| Crystal | Case | Theory | Remark | Energy released on binding a free F atom, with the defect in charge state +1 both before and after [eV] |
|---|---|---|---|---|
| Sn on In's site with added F near the interface of amorphous HfO2 on amorphous In2O3 | 0.3 Å into the amorphous In2O3 from interface 1 | DFT (r2SCAN) | one site in one model; not checked against measurements | 2.48 |